First-principles data

SiGeO4 (P63mc)
functional: PBEsol+D3(BJ)
remark: doubtful: it includes the strain energy of another functional's geometry
ΔH_mix relative to SiO2 (P63/mmc) and GeO2 (P63/mmc): 11.11 meV/atom